Computed values

2L-TiGeTe by r2SCAN+rVV10 (remark: this method failed a lab check: work of separation) => separation energy per unit area 0.460 J/m^2
P21/c La2SiO5(100) on P2/c GdTaO4(010) by r2SCAN+rVV10 => work of separation per unit area 1.43 J/m^2, minimum distance across the interface d_min 2.25 angstrom, interface dipole (ID) -2.30 eV
P6₃/mmc Mg(0001) on Im3̄m Fe(111) by r2SCAN+rVV10 => work of separation per unit area 2.55 J/m^2, minimum distance across the interface d_min 2.58 angstrom, contact potential V_c 0.0137 eV
Fm-3m Au(110) on I-42d CuAlTe2(110) by r2SCAN+rVV10 (remark: this method failed a lab check: work of separation) => work of separation per unit area 1.24 J/m^2
F-43m GaP(110) on I41/a BaWO4(001) by r2SCAN+rVV10 => work of separation per unit area 0.460 J/m^2, minimum distance across the interface d_min 1.98 angstrom, interface dipole (ID) 1.61 eV
P63/mmc Ti2AlN(0001) on I41/amd Mo2N(100) by r2SCAN+rVV10 => work of separation per unit area 4.94 J/m^2, minimum distance across the interface d_min 1.92 angstrom, contact potential V_c 0.855 eV
Pm3̄m TaIr₃(100) on Fm3̄m Co₂MnGa(100), coincidence cell 2 by r2SCAN+rVV10 => work of separation per unit area 6.68 J/m^2, minimum distance across the interface d_min 2.58 angstrom, contact potential V_c 0.604 eV
P4̄2m AgIn₅Se₈(001) on F4̄3m SiGe(110) by r2SCAN+rVV10 => work of separation per unit area 1.03 J/m^2, minimum distance across the interface d_min 2.28 angstrom, interface dipole (ID) 0.605 eV
P6̄m2 WC(101̄1) on R3̄m Sb(0001) by r2SCAN+rVV10 => work of separation per unit area 1.90 J/m^2, minimum distance across the interface d_min 2.67 angstrom, contact potential V_c -0.0285 eV
4H SiC(101̄0) on R3̄m CuGaO₂(112̄0) by r2SCAN+rVV10 => work of separation per unit area 2.50 J/m^2, minimum distance across the interface d_min 1.64 angstrom, interface dipole (ID) 0.274 eV
P6/mmm TaB₂(101̄1) on Pnma MgB₄(100) by r2SCAN+rVV10 (remark: this method failed a lab check: work of separation) => work of separation per unit area 1.70 J/m^2
Fm3̄m Pt(110) on C2/c BiVO₄(111̄) by r2SCAN+rVV10 (remark: this method failed a lab check: work of separation) => work of separation per unit area 1.25 J/m^2